Within r2SCAN+rVV10, I3 Pt1 (C2/c) is found to have a net magnetization of 0.0 μ_B/atom.
Within r2SCAN+D4, Hf1 Li1 N1 O1 (Pmmn) is found to have a net magnetization of 0.0 μ_B/atom.